DFT results

Sr3AgBiO6 (R-3c) / r2SCAN + SOC / valence spin splitting 0.00 meV / valence spin splitting coefficient α 0.00 eV Å / conduction spin splitting 0.00 meV / conduction spin splitting coefficient α 0.00 eV Å